{"compound": "orthorhombic indium(II) sulfide (InS)", "space_group": "Pnnm", "method": "G0W0@r2SCAN", "calculated direct–fundamental quasiparticle gap difference (G₀W₀, electron–hole interaction neglected) [eV]": 0.31}